With DFT-r2SCAN, we obtain for SrYMg₄Co₂ in Amm2, No. 38 (remark: doubtful: a missing or small moment may come from starting with too little spin, or none) a cell volume per atom of 22 Å^3/atom.
Calculations on ordered Au₃In₀.₅Al₀.₅ in P4/mmm, No. 123 with WC yield a cell volume per atom of 17 Å^3/atom.